DFT results

a (0001) slab in vacuum with 6 cation layers cleaved from bulk wurtzite AlN (space group P6_3mc) (adsorption of NH2⁻ at the positive polar face and H⁺ at the opposite face, each at an areal density of 4 per 33 Å², 2×2 cell) was studied in r²SCAN+rVV10 (remark: not checked against measurements; unsure, as the film's gap is nearly or fully closed in r2SCAN+rVV10; sensitive to the arrangement of H), where its vacuum-level shift on going from the negatively to the positively polarised face equals 2.48 eV.
Within r2SCAN meta-GGA, a native Ir interstitial (Ir_i) in IrAl (space group Pm-3m, cubic) (remark: a host atom left its site as it relaxed) is found to have a relaxation volume in a 216-site supercell of 32.4 Å³, a minimum interatomic distance between the defect atom and Al of 2.22 Å and a Q_Bader(Ir), defect atom of -1.84 e.
Within r²SCAN + Boltzmann transport, rock-salt YS (space group Fm-3m) (remark: this method missed its lab check; the mean free path is too short for Boltzmann transport to be reliable) is found to have an electron mean free path at 295 K, ρλ/ρ_ph of 4.23 nm and an electronic mean free path at 295 K, weighted by contribution to the current of 4.30 nm.
Interstitial P in 3R-MoS2 (space group R3m) was studied in DD-RSH-CAM (remark: a lower state may be missing; a further charge may be stable; this method missed its lab check), where its max. stable charge state q equals 0.00 e and its q_min (lowest stable charge state) equals -1 e.
a near-interface O vacancy with added NH, for a-Al2O3 on a-InGa3Zn2O8 (z = 0.3 Å into amorphous InGa3Zn2O8, with z = 0 at interface 1) was studied in HSE06 hybrid DFT (remark: one site in one model; includes a wider rearrangement of the stack; a lower structure may be missing; not checked against measurements), where its NH binding energy E_b (vs. free radical, positive = bound, E_F at a-InGa3Zn2O8 midgap) equals 1.42 eV and its E_b(NH) (free-radical reference, E_F = E_CBM of a-InGa3Zn2O8, positive if bound) equals 4.28 eV.
Within HSE06-D3(BJ)//r²SCAN+rVV10, the reaction OH* + HCOOH → O2CH* + H2O on methylated a-SiO2 (SiOCH model) with 2.8 Si-CH3 and 1.4 OH per nm² (1.45 nm² of surface per supercell) (remark: r2SCAN+rVV10 missed its lab check on barriers; one patch of a glass that a learned potential made; the saddle covers only part of the step; the slab may have a lower form) is found to have a surface reaction barrier starting from the adsorbed state of 1.03 eV and an apparent activation energy relative to the separated reactants of 0.26 eV.
Within transition-state theory on r²SCAN+rVV10 with PBEsol's prefactor, Cu/Co(2 ML)/Cu(100) with the overlayer pseudomorphic, single adatom (remark: not checked against measurements; the added element's arrangement is assumed; the prefactor is assumed, and may be tenfold off) is found to have a k_ex per path, adatom ↔ surface atom (T = 25 °C) of 1.5e-10 s⁻¹, a k_ex per path, adatom ↔ surface atom (T = 100 °C) of 4.6e-06 s⁻¹, a k_ex per path, adatom ↔ surface atom (T = 250 °C) of 0.60 s⁻¹ and a k_ex per path, adatom ↔ surface atom (T = 400 °C) of 410 s⁻¹.
H2* → 2 H* on Br-precovered Mo(110) (3.6 Br/nm²) (slab area 1.12 × 10⁻¹⁴ cm² per cell) was studied in harmonic transition-state theory on r²SCAN+rVV10//rev-vdW-DF2 (remark: the same calculation in rev-vdW-DF2 missed its lab check on clean surfaces' barriers), where its log₁₀ of the forward rate constant k_f (s⁻¹) at 200 °C equals 13.0, its log₁₀ of the forward rate constant k_f (s⁻¹) at 300 °C equals 13.1, its log₁₀ of the forward rate constant k_f (s⁻¹) at 400 °C equals 13.1, its log10 of the site-normalized backward rate constant in s⁻¹ at unit coverages, 300 °C equals 3.5 and its log10(s_r) at 300 °C, with s_r the reactive sticking coefficient without blocking by the layer equals 0.0.
Within PBE0-D3(BJ)//ωB97X-D3(BJ), gaseous TaCl4(OH) (name: tetrachloro(hydroxo)tantalum) (remark: not checked against measurements) is found to have a vertical ionization energy of 10.81 eV, an adiabatic ionisation potential (AIP) of 9.86 eV, a vertical EA of 1.98 eV, an adiabatic electron affinity of 2.23 eV and a negative-ion vertical detachment energy of 2.58 eV.
Within HSE06 on r²SCAN geometries, an O atom (bonded to 3 In and 1 Zn; 3.32 Å from the defect) at an O vacancy holding one H (charge -1; as H on metal; the missing O was bonded to 2 In and 1 Zn; nearest metals In at 1.9 Å, Zn at 2.1 Å, In at 2.2 Å, In at 3.2 Å and Zn at 3.6 Å) in amorphous In-Zn-O with In:Zn = 1:1 (remark: such values missed their lab check; a learned potential made the glass; the structure isn't a minimum in HSE06; it may ionize in a larger cell; metals trap two of the electrons, and in HSE06 such forms are almost never as stable as charge +1) is found to have a ¹⁷O NMR quadrupolar coupling parameter C_Q of -2.84 MHz.
the 8-formula-unit perovskite SrTiO3 cell containing 1 Mg and 2 Ta in place of Ti atoms (stress-free P1 cell, most stable ordering found, pseudocubic frame with a ≤ b ≤ c) was studied in DFT (PBEsol) (remark: the same calculation in PBEsol on the r2SCAN+rVV10 structure missed its lab check; its symmetry isn't settled), where its optical dielectric constant along the a axis equals 5.53, its ε_∞ (E ∥ b) equals 5.53 and its ε^∞_cc equals 5.42.
Within ωB97M(2)//PBE0-D3(BJ), the gas-phase reaction Al(Me-amd)Cl2 → AlCl2 + Me-amd (Me-amd: N,N'-dimethylacetamidinate) (remark: not checked against measurements) is found to have a molar enthalpy of reaction at 298 K of 520.6 kJ mol⁻¹.
Within harmonic transition-state theory on RPBE//rev-vdW-DF2, the reaction CH3C(CH2)CH3* → CH3C(CH2)CH2* + H* on Al-terminated RuAl(100) precovered with 1.9 tmm per nm² (1.07 nm² cell, tmm: trimethylenemethane) (remark: the reactant is unbound in this method, so this means little) is found to have a log₁₀ of the forward rate constant k_f (s⁻¹) at 200 °C of 3.1, a log₁₀ of the forward rate constant k_f (s⁻¹) at 300 °C of 4.8 and a log₁₀ of the forward rate constant k_f (s⁻¹) at 400 °C of 6.1.
SiMe3(OMe) adsorbed on TiN(111), with a full layer of NH in the places of the next N (molecular adsorbate, areal density 1.08 nm⁻²) was studied in vdW-DF2 (remark: not checked against measurements; an idealized termination), where its energy of adsorption, negative when adsorption is favorable equals -0.49 eV.
Substitutional Mo on the Zr site (Mo_Zr) in ZrB2 (space group P6/mmm, hexagonal) (chemical potentials bounded by the elemental phases or spontaneous vacancy formation, competing compounds not considered) was studied in r2SCAN meta-GGA (remark: not checked against measurements; may not be converged with the cell's size), where its Mo impurity formation energy in the Zr-rich limit, referenced to bulk Mo equals 2.57 eV and its Mo impurity formation energy in the B-rich limit, referenced to bulk Mo equals -0.63 eV.
Within one-shot HSE06 on r²SCAN+rVV10 orbitals and geometries, an unsupported (001) nanosheet comprising 6 cationic layers of orthorhombic Pca21-HfO2 (polar axis along c, 1×2 supercell (52 Å²) with 2 OH⁻ adsorbed on the positive surface and 2 H⁺ on the negative surface, 2 Lu substituting for Hf and 1 oxygen vacancy, dopants in the outermost cation layer of the positive polar surface) (remark: not checked against measurements; includes a lasting rearrangement of the host) is found to have a solution energy (taking up bixbyite Lu2O3 and giving off monoclinic HfO2) of -0.060 eV per Lu.